First-principles data

| Crystal | Space group | Theory | Remark | Result |
|---|---|---|---|---|
| Au3AsSe4 | P-43m | SCAN+rVV10 | - | density of states within about 0.2 eV of the Fermi level 0.503 states/eV per atom |
| SnBi4Se7 | P-3m1 | HSE06 | doubtful: it includes the strain energy of another functional's geometry | energy of formation -0.39 eV/atom |